DFT results

BaInAl2Ge (space group #44) by r2SCAN meta-GGA -> E_form -0.34 eV per atom